Calculated properties

beta-Si3N4 (0001) surface bearing 6.0 NH2 and 6.0 NH per nm², etch step (*N)2SiF2 + HF(g) + NH3(g) → (*N)SiF3 + *NH + NH3(g) (HF breaking the Si-N back bond, with NH3 as the proton's relay; once the site has reacted with 1 HF; the site also has a dative bond to *NH2), 1.50 nm^2 surface supercell; r2SCAN+rVV10 (remark: not checked against measurements); coadsorption energy of the two molecules before reaction (negative = bound): -1.44 eV; ΔEr from isolated reactants to desorbed products: -0.74 eV; energy of the adsorbed product state with respect to the separated reactants: -1.12 eV